First-principles data

With r2SCAN, we obtain for InGa3As4 (space group Pmm2) a volume of 24.1 Å³/atom. With PET-OMAD-S+D3(BJ) (machine-learned potential), we obtain for ordered ZnSe0.5S0.5 (space group P-4m2) a volume of 20.1 Å³/atom.